First-principles data

We ran ωB97M-V/SMD//B3LYP-D4 on the aqueous oxidation of the Ge-Ge bond of GeH3-GeH3 (a cluster model of germanium) by H2O2 (concerted oxidation with 3 additional explicit waters, etchant concentration 1 mol L⁻¹) (remark: this method missed its lab check; the change with temperature is unreliable; ωB97M-V's barriers for Ge and SiGe are far above those from measured etch rates) and found that its lg(k/s⁻¹) per bond from Eyring theory at 80 °C and c(etchant) = 1 mol/L is -13.9. We ran HSE06 on a vacancy on the Si site near the SiO2-on-4H-SiC(11-20) interface (interface 1, site 0.7 Å inside 4H-SiC, with 3 C and 1 O nearest neighbours bonded) (remark: one site in one model; the defect moves or rebonds away from this site; includes a wider rearrangement of the stack; its rebonding leaves an atom further out short of a bond; this method missed its lab check) and found that its Fermi level above the 4H-SiC VBM at which charge states +1 and -1 have equal formation energy is 2.95 eV, its (+1/-1) level below E_C of 4H-SiC is 0.19 eV, its +1/-1 trap level above the valence band edge of amorphous SiO2 is 5.35 eV and its CTL (+1/-1) depth below the a-SiO2 CBM is 2.12 eV. When the etch reaction NiO(s) + 2 HCl(g) + 2 CO(g) → NiCl2(CO)2(g) + H2O(g) of bulk crystalline NiO (Fm-3m) is calculated with ωB97M-V//r²SCAN+rVV10 (remark: only r2SCAN+rVV10 has a lab check's verdict), the overall ΔE per removed atom is -0.02 eV. When a C atom (bonded to H and 2 C; one of 3 alike) of intact adsorbed pyridine on bare (101) surface of anatase TiO2 (adsorbate coverage of 0.86 per nm²) is calculated with HSE06 ΔSCF on r²SCAN+rVV10 geometries, the C 1s core-level binding energy (CLBE, from the surface's pre-adsorption vacuum level, aligned to one measured peak) is 290.97 eV. When TaC (Fm-3m) (in shear on (001) along [110], other stresses relaxed) is calculated with r2SCAN (remark: past the first instability in r2SCAN), the lowest phonon frequency at 21% shear strain (small-supercell wavevectors, translational modes excluded, negative if imaginary) is -1.26 THz and the lowest phonon frequency at 24.5% shear strain (small-supercell wavevectors, translational modes excluded, negative if imaginary) is -2.19 THz. We ran r2SCAN on Li at an interstitial site in RhSi (Pnma, orthorhombic) and found that its Li Bader charge is 0.79 e, its Li magnetic moment is 0 μ_B, its defect relaxation volume is 7.9 Å3, its shortest lithium-silicon distance is 2.14 Å and its shortest lithium-rhodium distance is 2.33 Å. We ran ωB97M-V//ωB97X-D3(BJ) on the gas-phase dissociation Cr(CO)4(PMe3)⁻ → Cr(CO)3(PMe3)⁻ + CO (remark: not checked against measurements; a ground state's spin is unsure) and found that its fragmentation energy at 0 K is 2.15 eV. When the Cl_O defect in a-In-Ga-Zn-O with a cation ratio of In:Ga:Zn = 5:1:3 is calculated with HISS (remark: a learned potential made the glass; not checked against measurements; the sites that gave a value needn't be typical; some of the neutral vacancies are shallow in r2SCAN, and may ionise in a larger cell), the standard deviation over sites of the Fermi level, counted upwards from the conduction band minimum, at which the ion takes two electrons and parts into a neutral O vacancy and a distant ion (charge +1) is 0.47 eV. When wurtzite AlN with 25% Y on the cation sublattice, the Y atoms occupying only every other basal plane (Al36Y12N48 cell relaxed to zero stress, spatially uniform P reversal passing through the layered hexagonal configuration) is calculated with r2SCAN (remark: not checked against measurements), the ferroelectric switching barrier is 207.4 meV per formula unit and the ΔE(reversed − initial), same dopant site occupancy is -0.1 meV per formula unit. We ran r²SCAN+rVV10 on the reaction Si-O + H2 → Si-H + H-O of one molecule with one Si-O bond in reduced-density amorphous SiO2 (in the cleavage product of an individual 1.62 Å Si–O bond chosen for a low-lying transition state, target Si bearing 4 O, departing O shared by 2 Si, bridging angle 129°) (remark: the glass is a bond-switching model) and found that its distance between the attacked Si and the leaving O is 2.21 Å, its Si–H attack distance (target atom to the attacking atom of the molecule) is 1.46 Å, its distance between the molecule's attacking and transferred hydrogen atoms is 2.42 Å and its leaving O–transferred H separation is 0.97 Å. When the etch step (*Ge)(*GeH)2Ge• + CF3I(g) → (*Ge)(*GeH)2GeI + CF3(g) (the dangling bond taking I from CF3I) on Ge(110), with one H on each top Ge atom (1.36 nm² cell) is calculated with r²SCAN+rVV10 (remark: its k-points omit Γ, so the gap may be too wide), the position of the slab's highest filled level prior to reaction, with the vacuum level set to zero is -4.87 eV, the energy of the lowest unoccupied state of the initial slab, referenced to vacuum is -4.05 eV, the position of the slab's highest occupied electronic level after the step and loss of any gaseous product (vacuum level set to zero) is -5.19 eV and the E_LUMO of the reacted slab (E_vac = 0, any gas product removed) is -3.13 eV. We ran PBEsol on adsorbed atomic P on the (0001) surface of Ru (P6_3/mmc, hexagonal) (P at a mid-terrace hcp site, coordinated to 3 terrace Ru atoms, one P every 8.1 Å along the step direction, B-type step (close-packed, triangular microfacet), unreconstructed stepped (01-19) surface with alternating A/B steps and terraces averaging 10.5 Å wide) (remark: converged only to about 0.04 eV) and found that its ΔΦ relative to the clean surface is 0.02 eV. When the transition state of the gas-phase silylation Cu(dmap)2 + SiH2Cl2 → Cu(SiHCl2)(dmap) + Hdmap (doublet path, step 2 of 2; Hdmap: 1-dimethylamino-2-propanol, dmap: 1-dimethylamino-2-propoxide) is calculated with ωB97X-D3(BJ), the magnitude of the imaginary vibrational frequency is 83 1/cm, the Hirshfeld group charge Q of the atoms originating from the first reactant is 0.41 e and the summed atomic spin populations Σρ_spin of the reactant 1 fragment is 0.99. When a Zn atom (bonded to 5 O at 1.98 to 2.16 Å) in gallium zinc oxide (amorphous, 1 Ga per 5 Zn) (quenched sample no. 5, free of defects) is calculated with HSE06 on r²SCAN geometries (remark: such values missed their lab check; a learned potential made the glass), the ⁶⁷Zn C_Q is 28.5 MHz. When Al(hfac)(CH3)* → Al(CH3)* + hfac* on Rh(100) (hfac: hexafluoroacetylacetonate) is calculated with optB88-vdW//rev-vdW-DF2 (remark: the same calculation in rev-vdW-DF2 missed its lab check), the forward activation barrier from the adsorbed reactant is 1.15 eV. We ran RPBE//rev-vdW-DF2 on the surface step Si3H8(ads) → SiH3SiH2(ads) + SiH3(ads) on Ni/Si-terminated NiSi(111) with a preadsorbed iPr-amd coverage of 1.3 nm⁻² (1.54 nm² cell, iPr-amd: N,N'-diisopropylacetamidinate) (remark: the layer rearranges into a higher form than its reference, and a lower one may exist) and found that its transition-state energy relative to the separately adsorbed products is 2.34 eV and its transition-state level on the energy profile, with the gas-phase reactant as zero is 2.17 eV.